formula & space group & method & computed E_g^dir [eV] \\
\hline
NaCaGa3P4 & P2221 & DFT (r2SCAN) & 0.81 \\